Calculated properties

K2PdAs2 (Cmcm), at 300 K by r2SCAN+rVV10 -> cubic forces at classical thermal displacements percent of harmonic 23, four phonon percent of heat carrying phonons scattering 10, tunnelling percent of conductivity 11